Calculated properties

## As2 Ge1 Sr2 [P21/c]
PBEsol results
onset of strong absorption (10 per μm): 1.254 eV
reflectance at 589 nm: 43.32 %
extinction coefficient at 589 nm: 1.915
refractive index at 193 nm: 1.242
extinction coefficient at 193 nm: 1.999

## Ag3AsS4 [Pmn21]
revTPSS results
onset of strong absorption (10 per μm): 1.845 eV
reflectance at 589 nm: 27.43 %
refractive index at 589 nm: 3.021
extinction coefficient at 589 nm: 0.695
refractive index at 193 nm: 2.221
extinction coefficient at 193 nm: 1.262

## Ca1 Mg2 O8 V2 [R3m]
HSE06 results
onset of strong absorption (10 per μm): 5.188 eV
reflectance at 589 nm: 10.82 %
refractive index at 589 nm: 1.980
extinction coefficient at 589 nm: 0.000
refractive index at 193 nm: 2.129
extinction coefficient at 193 nm: 0.787

## Pb1 S3 Sr2 [C2/c]
HSE06 results
onset of strong absorption (10 per μm): 3.448 eV
reflectance at 589 nm: 20.23 %
refractive index at 589 nm: 2.635
extinction coefficient at 589 nm: 0.000
refractive index at 193 nm: 1.621
extinction coefficient at 193 nm: 1.518

## Cd3 Se4 Zn1 [Amm2]
HSE06 results
onset of strong absorption (10 per μm): 3.461 eV
refractive index at 193 nm: 2.151
extinction coefficient at 193 nm: 1.464

## Cu4 Ge2 Se3 Te3 [P1]
HSE06 results
onset of strong absorption (10 per μm): 1.453 eV
reflectance at 589 nm: 34.93 %
refractive index at 589 nm: 3.243
extinction coefficient at 589 nm: 1.391
refractive index at 193 nm: 2.170
extinction coefficient at 193 nm: 1.939

## Al3 Ga1 P4 [Pmm2], -0.75% biaxial strain in the (100) plane ({110} of the parent cubic lattice)
r2SCAN results
onset of strong absorption (10 per μm): 3.588 eV
reflectance at 589 nm: 26.09 %
refractive index at 589 nm: 3.088
extinction coefficient at 589 nm: 0.003
refractive index at 193 nm: 1.720
extinction coefficient at 193 nm: 3.253

## Bi3 Mo4 N12 Y1 [C2]
HSE06 results
onset of strong absorption (10 per μm): 2.445 eV
reflectance at 589 nm: 31.54 %
refractive index at 589 nm: 3.547
extinction coefficient at 589 nm: 0.221
refractive index at 193 nm: 2.275
extinction coefficient at 193 nm: 2.016

## Cs1 H4 K3 S2 Se2 [P1]
PBE0 results
onset of strong absorption (10 per μm): 5.531 eV
reflectance at 589 nm: 6.805 %
refractive index at 589 nm: 1.706
extinction coefficient at 589 nm: 0.000
refractive index at 193 nm: 2.018
extinction coefficient at 193 nm: 0.662

## La6AgAuO12 [C2/m]
HSE06 results
onset of strong absorption (10 per μm): 3.494 eV
reflectance at 589 nm: 15.13 %
refractive index at 589 nm: 2.273
extinction coefficient at 589 nm: 0.000
refractive index at 193 nm: 2.487
extinction coefficient at 193 nm: 0.589

## La3 Lu1 O24 W6 [P1]
r2SCAN results
onset of strong absorption (10 per μm): 4.471 eV
reflectance at 589 nm: 13.47 %
refractive index at 589 nm: 2.160
extinction coefficient at 589 nm: 0.000
refractive index at 193 nm: 2.084
extinction coefficient at 193 nm: 1.105

## P4 Rh4 S1 Se3 [R3]
PBEsol results
onset of strong absorption (10 per μm): 1.709 eV
reflectance at 589 nm: 51.88 %
refractive index at 589 nm: 5.427
extinction coefficient at 589 nm: 1.952
refractive index at 193 nm: 1.275
extinction coefficient at 193 nm: 2.049

## Hf4 Mg1 N8 Zn3 [C2]
r2SCAN results
onset of strong absorption (10 per μm): 3.882 eV
reflectance at 589 nm: 19.70 %
refractive index at 589 nm: 2.596
extinction coefficient at 589 nm: 0.000
refractive index at 193 nm: 2.570
extinction coefficient at 193 nm: 1.996

## MgAs3P [Pc]
GW (G0W0 from r2SCAN) results
onset of strong absorption (10 per μm): 2.197 eV
reflectance at 589 nm: 34.40 %
refractive index at 589 nm: 3.798
extinction coefficient at 589 nm: 0.370
refractive index at 193 nm: 1.863
extinction coefficient at 193 nm: 2.713

## Sn2Ge2SeTe3 [Cm]
HSE06 results
onset of strong absorption (10 per μm): 0.778 eV
reflectance at 589 nm: 76.45 %
refractive index at 589 nm: 4.329
extinction coefficient at 589 nm: 6.719
refractive index at 193 nm: 1.128
extinction coefficient at 193 nm: 2.108

## Ca4 Sn1 Te5 [I4/mmm]
r2SCAN results
remark: doubtful: the k-mesh, or the interpolation on it, may be too coarse
onset of strong absorption (10 per μm): 1.804 eV
reflectance at 589 nm: 57.67 %
refractive index at 589 nm: 2.102

## Mg2Ag4SnGeSe8 [C2]
PBE0 results
onset of strong absorption (10 per μm): 3.005 eV
reflectance at 589 nm: 21.16 %
refractive index at 589 nm: 2.704
extinction coefficient at 589 nm: 0.005
refractive index at 193 nm: 2.234
extinction coefficient at 193 nm: 1.364

## Al2 Ge1 O5 [Pnnm]
HSE06 results
onset of strong absorption (10 per μm): 7.152 eV
reflectance at 589 nm: 5.864 %
refractive index at 589 nm: 1.639
extinction coefficient at 589 nm: 0.000
refractive index at 193 nm: 1.863
extinction coefficient at 193 nm: 0.044

## Cu1 La1 O1 S1 [R3m]
PBEsol results
onset of strong absorption (10 per μm): 2.711 eV
reflectance at 589 nm: 22.45 %
refractive index at 589 nm: 2.801
extinction coefficient at 589 nm: 0.000
refractive index at 193 nm: 2.095
extinction coefficient at 193 nm: 1.062

## Nb1 O10 Ta2 V1 [P-4m2]
HSE06 results
onset of strong absorption (10 per μm): 4.563 eV
reflectance at 589 nm: 12.95 %
refractive index at 589 nm: 2.124
extinction coefficient at 589 nm: 0.000
refractive index at 193 nm: 2.393
extinction coefficient at 193 nm: 1.115

## Zn4Sn2SiGeN8 [Pm]
PBEsol results
onset of strong absorption (10 per μm): 2.964 eV
reflectance at 589 nm: 21.02 %
refractive index at 589 nm: 2.662
extinction coefficient at 589 nm: 0.267
refractive index at 193 nm: 2.465
extinction coefficient at 193 nm: 1.296

## Pb2 Se1 Sn2 Te3 [Cm]
sX-LDA results
onset of strong absorption (10 per μm): 0.969 eV
reflectance at 589 nm: 71.22 %
refractive index at 589 nm: 5.511
extinction coefficient at 589 nm: 5.849
refractive index at 193 nm: 1.305
extinction coefficient at 193 nm: 1.828

## Mg2 Pb3 Se3 Te2 [Imm2]
r2SCAN0 results
onset of strong absorption (10 per μm): 2.728 eV
reflectance at 589 nm: 34.27 %
refractive index at 589 nm: 3.824
extinction coefficient at 589 nm: 0.000
refractive index at 193 nm: 1.337
extinction coefficient at 193 nm: 1.947

## Mg4 O1 Se3 [Pm-3m]
vdW-DF2 results
onset of strong absorption (10 per μm): 3.257 eV
reflectance at 589 nm: 20.62 %
refractive index at 589 nm: 2.660
extinction coefficient at 589 nm: 0.088
refractive index at 193 nm: 2.329
extinction coefficient at 193 nm: 1.825

## zinc-blende scandium nitride [F-43m]
LAK results
onset of strong absorption (10 per μm): 3.179 eV
reflectance at 589 nm: 19.98 %
refractive index at 589 nm: 2.616
extinction coefficient at 589 nm: 0.000
refractive index at 193 nm: 2.883
extinction coefficient at 193 nm: 1.950
expt.: ScN (Fm-3m): refractive index = 2.46

## Ag1 Au1 F6 [R-3]
r2SCAN results
onset of strong absorption (10 per μm): 0.813 eV
reflectance at 589 nm: 47.81 %
refractive index at 589 nm: 0.970
extinction coefficient at 589 nm: 1.885
refractive index at 193 nm: 1.128
extinction coefficient at 193 nm: 1.189

## Hf1 Pt1 S8 Ti1 Zr1 [P2/m]
HSE06+D3 results
onset of strong absorption (10 per μm): 1.875 eV
reflectance at 589 nm: 31.15 %
refractive index at 589 nm: 3.333
extinction coefficient at 589 nm: 0.767
refractive index at 193 nm: 2.131
extinction coefficient at 193 nm: 1.346

## BeS (beryllium sulfide) [P42/mnm]
r2SCAN results
onset of strong absorption (10 per μm): 5.881 eV
reflectance at 589 nm: 15.70 %
refractive index at 589 nm: 2.312
extinction coefficient at 589 nm: 0.000
refractive index at 193 nm: 3.983
extinction coefficient at 193 nm: 0.843

## ZnCd4Se5 [I-4]
HSE06 results
onset of strong absorption (10 per μm): 3.316 eV
reflectance at 589 nm: 19.45 %
refractive index at 589 nm: 2.532
extinction coefficient at 589 nm: 0.315
refractive index at 193 nm: 2.503
extinction coefficient at 193 nm: 2.018

## MgGaAlS3Se [Cm]
r2SCAN results
onset of strong absorption (10 per μm): 3.850 eV
reflectance at 589 nm: 17.07 %
refractive index at 589 nm: 2.408
extinction coefficient at 589 nm: 0.000
refractive index at 193 nm: 2.765
extinction coefficient at 193 nm: 1.583

## FeGe2 (iron digermanide) [P42/mnm]
r2SCAN results
onset of strong absorption (10 per μm): 1.622 eV
reflectance at 589 nm: 46.09 %
refractive index at 589 nm: 4.968
extinction coefficient at 589 nm: 1.114
refractive index at 193 nm: 1.212
extinction coefficient at 193 nm: 2.498

## Hf1 S6 Sn1 Ti1 [Cm]
HSE06+D3(BJ) results
onset of strong absorption (10 per μm): 2.189 eV
reflectance at 589 nm: 32.88 %
refractive index at 589 nm: 3.655
extinction coefficient at 589 nm: 0.341
refractive index at 193 nm: 2.309
extinction coefficient at 193 nm: 1.270